DFT results

a-Al₀.₅La₀.₅O₀.₉₁N₀.₃₉/4H-SiC interface | r2SCAN (remark: a learned potential made the glass) | volumetric mass density of the gate dielectric 4.84 g/cm³ | optical permittivity of the dielectric 4.09
amorphous Er0.6Sr0.4O1.3 on GaN | r2SCAN (remark: a learned potential made the glass) | volumetric mass density of the gate dielectric 6.79 g/cm³ | optical permittivity of the dielectric 3.50
a-Sr₂Ta₂O₇/GaN interface | r2SCAN (remark: a learned potential made the glass) | volumetric mass density of the gate dielectric 5.97 g/cm³ | optical permittivity of the dielectric 3.29
a-La₀.₅Y₀.₅O₀.₉₁N₀.₃₉/4H-SiC interface | r2SCAN (remark: a learned potential made the glass) | volumetric mass density of the gate dielectric 5.47 g/cm³ | optical permittivity of the dielectric 4.82
a-Al₂Hf₂O₇/GaN interface | r2SCAN (remark: a learned potential made the glass) | volumetric mass density of the gate dielectric 6.54 g/cm³ | optical permittivity of the dielectric 3.52
a-Al₂Sn₂O₇/GaN interface | r2SCAN (remark: a learned potential made the glass) | volumetric mass density of the gate dielectric 4.81 g/cm³ | optical permittivity of the dielectric 3.38
a-Si₀.₆Y₀.₄O₁.₃₁N₀.₃₃/4H-SiC interface | r2SCAN (remark: a learned potential made the glass) | volumetric mass density of the gate dielectric 3.56 g/cm³ | optical permittivity of the dielectric 3.12
a-BLaO₃/4H-SiC interface | r2SCAN (remark: a learned potential made the glass) | volumetric mass density of the gate dielectric 4.72 g/cm³ | optical permittivity of the dielectric 3.30
a-Hf₀.₉Al₀.₁O₁.₉₅/GaN interface | r2SCAN (remark: a learned potential made the glass) | volumetric mass density of the gate dielectric 8.42 g/cm³ | optical permittivity of the dielectric 4.00
amorphous Sc2Si2O7 on GaN | r2SCAN (remark: a learned potential made the glass) | volumetric mass density of the gate dielectric 2.70 g/cm³ | optical permittivity of the dielectric 2.81
a-Si₀.₈Sc₀.₂O₁.₁₆N₀.₅/4H-SiC interface | r2SCAN (remark: a learned potential made the glass) | volumetric mass density of the gate dielectric 2.60 g/cm³ | optical permittivity of the dielectric 2.92
a-Al₀.₅P₀.₅O₁.₂₂N₀.₅₂/4H-SiC interface | r2SCAN (remark: a learned potential made the glass) | volumetric mass density of the gate dielectric 2.44 g/cm³ | optical permittivity of the dielectric 2.58